formula & symmetry & theory & result \\
\hline
Cs2MgMnCl6 & Fm-3m & r2SCAN+U+rVV10 & net magnetization 0.00 μB/atom \\
orthorhombic La₂Pt₉In intermetallic & Cmmm, No. 65 & r2SCAN & (ρλ)_max (worst transport axis) 23.7 ×10⁻¹⁶ Ω m² \\
triclinic C₁₀H₁₆ClN₂S₄Sb & P-1, No. 2 & r2SCAN+SOC & spin splitting of the valence band 0.00 meV; VB spin-splitting coefficient α 0.00 eV Å; spin splitting of the conduction band 0.00 meV; conduction band spin splitting parameter α_c 0.00 eV Å \\
rhombohedral Nb₃W(PO₄)₆ & R3, No. 146 & r2SCAN+U & O 2p PDOS per atom integrated over occupied states 5.0; VBM-referenced center of mass of the occupied O 2p partial DOS -5.46 eV \\